DFT results

Calculations on Hf(NO3)4 adsorbed on a full inhibitor layer of (dimethylamino)trimethylsilane (bound by SiMe3(NMe2) + H* → SiC3H9* + C2H7N; 2.8 per nm²) on amorphous SiO<sub>2</sub> surface with an OH density of 4.1 nm⁻² (cell footprint 1.45 nm²) with transition-state theory on rev-vdW-DF2//r2SCAN+rVV10 (remark: not checked against measurements; one patch of a glass that a learned potential made; the slab has a lower form; with estimated vibrations) yield a log10(k<sub>des</sub>/s⁻¹) for molecular desorption at 150 °C of 12.2. With transition-state theory on r2SCAN+rVV10, we obtain for methoxo(methyl)bis(methylcyclopentadienyl)hafnium adsorbed on a full inhibitor layer of (dimethylamino)trimethylsilane (bound by SiMe3(NMe2) → SiC5H14N* + ½ H2; 1.9 per nm²) on bare Ru(0001) surface (cell footprint 1.57 nm²) (remark: not checked against measurements; with estimated vibrations) a log10(k<sub>des</sub>/s⁻¹) for molecular desorption at 150 °C of 11.9. With transition-state theory on ωB97M-V//r2SCAN+rVV10, we obtain for tricarbonyl(trimethylenemethane)ruthenium adsorbed on a full inhibitor layer of aniline (bound by aniline + OH* → C6H6N* + H2O; 4.2 per nm²) on amorphous HfO<sub>2</sub> surface with an OH density of 6.7 nm⁻² (cell footprint 1.19 nm²) (remark: not checked against measurements; one patch of a glass that a learned potential made; with estimated vibrations) a log10(k<sub>des</sub>/s⁻¹) for molecular desorption at 150 °C of 12.6. With transition-state theory on HSE06-D3(BJ)//r2SCAN+rVV10, we obtain for tetrakis(tert-butoxo)hafnium adsorbed on a full inhibitor layer of acetic acid (bound by AcOH + NH2* → C2H3O2* + NH3; 4.3 per nm²), less one molecule per cell, on amorphous Si<sub>3</sub>N<sub>4</sub> with 4.3 NH<sub>2</sub> and 4.3 NH per 100 Å² of surface (cell footprint 1.16 nm²) (remark: not checked against measurements; crowded by its periodic images; one patch of a glass that a learned potential made; the slab has a lower form; with estimated vibrations) a log10(k<sub>des</sub>/s⁻¹) for molecular desorption at 150 °C of 10.8. Calculations on HfCl4 adsorbed on a full inhibitor layer of 3-hexyne (bound by hexyne → C6H9* + ½ H2; 2.8 per nm²) on clean TiN(100) surface (cell footprint 1.78 nm²) with transition-state theory on optB88-vdW//r2SCAN+rVV10 (remark: not checked against measurements; its electronic state is in doubt; with estimated vibrations) yield a log10(k<sub>des</sub>/s⁻¹) for molecular desorption at 150 °C of 11.3, a log10(k<sub>des</sub>/s⁻¹) for molecular desorption at 250 °C of 12.3 and a log10(k<sub>des</sub>/s⁻¹) for molecular desorption at 350 °C of 13.0. With transition-state theory on ωB97M-V//r2SCAN+rVV10, we obtain for HfCl4 adsorbed on a full inhibitor layer of butylphosphonic acid (bound by BuPO3H2 + OH* → PC4H10O3* + H2O; 5.4 per nm²) on amorphous Al<sub>2</sub>O<sub>3</sub> surface with an OH density of 7.2 nm⁻² (cell footprint 1.11 nm²) (remark: not checked against measurements; one patch of a glass that a learned potential made; the reference layer relaxed to a lower form; the slab has a lower form; with estimated vibrations) a log10(k<sub>des</sub>/s⁻¹) for molecular desorption at 150 °C of 12.2. Calculations on bis(cyclopentadienyl)dimethylhafnium adsorbed on a full inhibitor layer of acetic acid (bound by AcOH → C2H3O2* + ½ H2; 7.4 per nm²) on bare W(110) surface (cell footprint 1.48 nm²) with transition-state theory on optB88-vdW//r2SCAN+rVV10 (remark: not checked against measurements; with estimated vibrations) yield a log10(k<sub>des</sub>/s⁻¹) for molecular desorption at 150 °C of 11.6 and a log10(k<sub>des</sub>/s⁻¹) for molecular desorption at 250 °C of 12.8. With transition-state theory on rev-vdW-DF2//r2SCAN+rVV10, we obtain for MoO2Cl2 adsorbed on a full inhibitor layer of methanesulfonic acid (bound by MeSO3H → CH3SO3* + ½ H2; 5.9 per nm²) on bare Mo(110) surface (cell footprint 1.54 nm²) (remark: not checked against measurements; with estimated vibrations) a log10(k<sub>des</sub>/s⁻¹) for molecular desorption at 250 °C of 11.7. With transition-state theory on optB88-vdW//r2SCAN+rVV10, we obtain for MoCl5 adsorbed on a full inhibitor layer of trimethoxy(propyl)silane (bound by Si(nPr)(OMe)3 + H* → SiC5H13O2* + CH4O; 2.3 per nm²) on hydroxylated monoclinic ZrO<sub>2</sub>(-111) with 4.5 bridging OH nm⁻² (cell footprint 1.33 nm²) (remark: not checked against measurements; with estimated vibrations) a log10(k<sub>des</sub>/s⁻¹) for molecular desorption at 250 °C of 12.5. With transition-state theory on rev-vdW-DF2//r2SCAN+rVV10, we obtain for H2 adsorbed on bare Ir(111) (1.02 nm² cell) (remark: this method missed its lab check on desorption) a log10(k<sub>des</sub>/s⁻¹) for molecular desorption at 150 °C of 11.6, a log10(k<sub>des</sub>/s⁻¹) for molecular desorption at 250 °C of 11.5, a log10(k<sub>des</sub>/s⁻¹) for molecular desorption at 350 °C of 11.4 and a log10(k<sub>des</sub>/s⁻¹) for molecular desorption at 450 °C of 11.3. Calculations on bis(ethylcyclopentadienyl)ruthenium adsorbed on a full inhibitor layer of acetic acid (bound by AcOH → C2H3O2* + ½ H2; 6.8 per nm²), less one molecule per cell, on bare Co(0001) surface (cell footprint 1.47 nm²) with transition-state theory on optB88-vdW//r2SCAN+rVV10 (remark: not checked against measurements; with estimated vibrations) yield a log10(k<sub>des</sub>/s⁻¹) for molecular desorption at 150 °C of 6.4, a log10(k<sub>des</sub>/s⁻¹) for molecular desorption at 250 °C of 8.7 and a log10(k<sub>des</sub>/s⁻¹) for molecular desorption at 350 °C of 10.2. With transition-state theory on r2SCAN+rVV10, we obtain for (dimethylamino)trimethylsilane adsorbed on Si(100)-(2×1), with one NH2 and one H on each dimer, and every NH2 on the same side of the row (1.18 nm² cell) (remark: not checked against measurements) a log10(k<sub>des</sub>/s⁻¹) for molecular desorption at 150 °C of 12.0. With transition-state theory on r2SCAN+rVV10, we obtain for HfCl4 adsorbed on a full inhibitor layer of butylamine (bound by BuNH2 → C4H10N* + ½ H2; 6.1 per nm²), less one molecule per cell, on bare Cu(111) surface (cell footprint 1.48 nm²) (remark: not checked against measurements; the adsorbed precursor has a lower state, perhaps behind a barrier; with estimated vibrations) a log10(k<sub>des</sub>/s⁻¹) for molecular desorption at 150 °C of 12.3.